{"compound": "β-Si3N4", "space_group": "P63/m", "system": "Ge on Si's site, charge -1, spin 1/2, about Cs symmetry, nucleus: N with 2 Si at 1.65 to 1.69 Å and 1 Ge at 1.92 Å, 1.92 Å from the atom with the most spin, mean of 2 alike", "method": "HSE06", "remark": "this charge is never the stable one", "principal ¹⁴N hyperfine value (smallest in size) [MHz]": 85.9, "principal ¹⁴N hyperfine value (middle in size) [MHz]": 86.2, "principal ¹⁴N hyperfine value (largest in size) [MHz]": 107, "core-polarization part of the isotropic ¹⁴N hyperfine coupling [MHz]": -5.54}
{"compound": "wurtzite gallium mononitride", "space_group": "P6_3mc", "system": "substitutional sodium on the gallium site (Na_Ga), charge -1, spin 1/2, about Cs symmetry, nucleus: N with 3 Ga at 1.94 to 1.95 Å and 1 Na at 2.26 Å, with the most spin", "method": "HSE06", "principal ¹⁴N hyperfine value (smallest in size) [MHz]": -9.70, "principal ¹⁴N hyperfine value (middle in size) [MHz]": -9.75, "principal ¹⁴N hyperfine value (largest in size) [MHz]": 102, "core-polarization part of the isotropic ¹⁴N hyperfine coupling [MHz]": -37.8}
{"compound": "4H-carborundum", "space_group": "P6_3mc", "system": "defect pair of substitutional nitrogen on the carbon site and the fluorine interstitial (N_C–F_i), 4H polytype, charge +1, spin 1/2, on the quasi-cubic site of C, about Cs symmetry, nucleus: N with 3 Si at 1.79 to 1.91 Å and 1 F at 1.95 Å, part of the defect and with the most spin", "method": "HSE06", "remark": "this charge is never the stable one", "principal ¹⁴N hyperfine value (smallest in size) [MHz]": -1.09, "principal ¹⁴N hyperfine value (middle in size) [MHz]": -1.56, "principal ¹⁴N hyperfine value (largest in size) [MHz]": 105, "core-polarization part of the isotropic ¹⁴N hyperfine coupling [MHz]": -36.1}
{"compound": "sinoite (disilicon dinitride oxide)", "system": "oxygen divacancy (V_O–V_O), charge -1, spin 1/2, about Cs symmetry, nucleus: N with 3 Si at 1.72 to 1.80 Å, 4.36 Å from the atom with the most spin, mean of 2 alike", "method": "HSE06", "principal ¹⁴N hyperfine value (smallest in size) [MHz]": 16.6, "principal ¹⁴N hyperfine value (middle in size) [MHz]": 16.7, "principal ¹⁴N hyperfine value (largest in size) [MHz]": 19.3, "core-polarization part of the isotropic ¹⁴N hyperfine coupling [MHz]": -0.51}
{"compound": "wurtzite zinc monoxide", "space_group": "P6_3mc", "system": "nitrogen interstitial (N_i), charge +1, spin 1, about Cs symmetry, nucleus: N with 1 O at 1.25 Å and 2 Zn at 2.07 Å, part of the defect and with the most spin", "method": "HSE06", "principal ¹⁴N hyperfine value (smallest in size) [MHz]": -15.3, "principal ¹⁴N hyperfine value (middle in size) [MHz]": 28.1, "principal ¹⁴N hyperfine value (largest in size) [MHz]": 43.2, "core-polarization part of the isotropic ¹⁴N hyperfine coupling [MHz]": -32.6}
{"compound": "wurtzite aluminium nitride", "space_group": "P6_3mc", "system": "substitutional carbon on the aluminum site (C_Al), charge -2, spin 1/2, about Cs symmetry, nucleus: N with 4 Al at 1.80 to 2.16 Å, 2.78 Å from the atom with the most spin", "method": "HSE06", "remark": "this charge is never the stable one", "principal ¹⁴N hyperfine value (smallest in size) [MHz]": 10.1, "principal ¹⁴N hyperfine value (middle in size) [MHz]": 10.1, "principal ¹⁴N hyperfine value (largest in size) [MHz]": 17.5, "core-polarization part of the isotropic ¹⁴N hyperfine coupling [MHz]": -2.14}
{"compound": "rutile SnO2", "space_group": "P42/mnm", "system": "N on O's site next to interstitial H, charge +1, spin 1/2, about Cs symmetry, nucleus: N with 3 Sn at 2.10 to 2.13 Å, part of the defect and with the most spin", "method": "HSE06", "remark": "a lower, rearranged state exists", "principal ¹⁴N hyperfine value (smallest in size) [MHz]": -9.53, "principal ¹⁴N hyperfine value (middle in size) [MHz]": -9.96, "principal ¹⁴N hyperfine value (largest in size) [MHz]": 115, "core-polarization part of the isotropic ¹⁴N hyperfine coupling [MHz]": -43.1}
{"compound": "bixbyite In2O3", "space_group": "Ia-3", "system": "Ge on In's site next to N on O's site, charge +3, spin 1/2, on the In site with 6 O at a mean 2.19 Å, about C1 symmetry, nucleus: N with 1 O at 1.35 Å and 1 Ge at 1.87 Å, part of the defect and with the most spin", "method": "HSE06", "principal ¹⁴N hyperfine value (smallest in size) [MHz]": -4.08, "principal ¹⁴N hyperfine value (middle in size) [MHz]": -7.12, "principal ¹⁴N hyperfine value (largest in size) [MHz]": 103, "core-polarization part of the isotropic ¹⁴N hyperfine coupling [MHz]": -36.6}
{"compound": "h-BN", "space_group": "P63/mmc", "system": "C on B's site, at the measured lattice, charge 0, spin 1/2, about C3v symmetry, nucleus: N with 3 B at 1.44 to 1.45 Å, 2.89 Å from the atom with the most spin, mean of 3 alike", "method": "HSE06", "principal ¹⁴N hyperfine value (smallest in size) [MHz]": -0.44, "principal ¹⁴N hyperfine value (middle in size) [MHz]": -0.78, "principal ¹⁴N hyperfine value (largest in size) [MHz]": 1.42, "core-polarization part of the isotropic ¹⁴N hyperfine coupling [MHz]": -0.67}
{"compound": "diamond cubic elemental silicon", "space_group": "Fd-3m", "system": "nitrogen interstitial (N_i), charge 0, spin 1/2, about Cs symmetry, nucleus: N with 3 Si at 1.73 to 1.78 Å, part of the defect, 1.73 Å from the atom with the most spin", "method": "HSE06", "remark": "rough, as it's sensitive to the k-mesh", "principal ¹⁴N hyperfine value (smallest in size) [MHz]": 4.08, "principal ¹⁴N hyperfine value (middle in size) [MHz]": 4.27, "principal ¹⁴N hyperfine value (largest in size) [MHz]": 7.47, "core-polarization part of the isotropic ¹⁴N hyperfine coupling [MHz]": -0.69}